Simulation summary

Q: What does transition-state theory on rev-vdW-DF2//r2SCAN+rVV10 (no better than guessing on published processes) give for the initial uptake of bis(ethylcyclopentadienyl)ruthenium after the inhibitor (dimethylamino)trimethylsilane (100 Pa; a layer with a one-molecule gap in each cell wherever it stays) on Ru(0001) (clean) vs. a-InGaZnO4 (6.9 OH nm⁻²) (precursor supplied at 10 Pa) (remark: this method missed its lab check on sticking probabilities; first steps on ideal surfaces, not a film's selectivity; one patch of a glass that a learned potential made; the slab has a lower form; this approach missed its lab check on selectivity; uptake on InGaZnO4 may be too low; uptake on Ru(0001) may be too high)?
A: The decadic logarithm of the uptake rate ratio r(Ru(0001))/r(InGaZnO4) at 150 °C is 48.3, the decadic logarithm of the uptake rate ratio r(Ru(0001))/r(InGaZnO4) at 250 °C is 40.1 and the decadic logarithm of the uptake rate ratio r(Ru(0001))/r(InGaZnO4) at 350 °C is 34.6.